First-principles data

Calculations on Ge_N-doped cubic BN (F-43m) at 6.25% N-site occupancy (5.3×10^21 cm^-3) (periodic array of neutral dopants, at the undoped r2SCAN lattice, site symmetry -43m, no spin-orbit coupling) with TASK on r2SCAN geometries (remark: not checked against measurements; another form is close in energy, and other methods may prefer it; its carriers are neither clearly free nor bound; the valence band edge is ill-defined) yield a calculated average majority-spin Ge p-level energy in the gap above the valence-band edge of 1.59 eV, a calculated majority-spin Ge p gap-level bottom above the VBM of 1.15 eV, a calculated E_top of the majority-spin Ge p gap level − E_VBM of 2.11 eV, an occupation of the in-gap majority-spin Ge p state of 99 % and a percentage of the majority-spin Ge p in-gap level residing on the Ge atom of 35 %.